Simulation summary

* monolayer Al₂S₂Se in the α-In₂Se₃ structure with atomic sequence S–Al–Se–Al–S from bottom to top, clamped-lattice coherent switching out of the fourfold-below, sixfold-above state, path coordinate s taken over all atoms: r2SCAN+rVV10 (remark: not checked against measurements) height of the middle anion above the metals' mean at s = 2.02 Å 0.06 Å, height of the middle anion above the metals' mean at s = 2.32 Å 0.00 Å